Calculated properties

r²SCAN+rVV10 run on vitreous Si4O5N2, reaction Si-O + NH3 → Si-NH2 + H-O of one molecule with one Si-O bond, one bond selected for low TS and product energies, r = 1.67 Å, CN(attacked Si) = 3 O + 1 N, CN(leaving O) = 2 Si, angle at the leaving atom 91° (remark: this method missed its lab check on reaction energies; a learned potential made the glass; other bonds change too) finished: ΔG_rxn (25 °C, each gas at 1 bar) = -0.05 eV, ΔG_rxn (400 °C, each gas at 1 bar) = 0.60 eV, ΔG_rxn (900 °C, each gas at 1 bar) = 1.42 eV
CCSD(T)//ωB97X-D3(BJ) run on the gas-phase dissociative ionization e⁻ + MgEt(NH2) → MgEt⁺ + NH2 + 2 e⁻ (remark: not checked against measurements) finished: thermochemical threshold at 0 K = 10.03 eV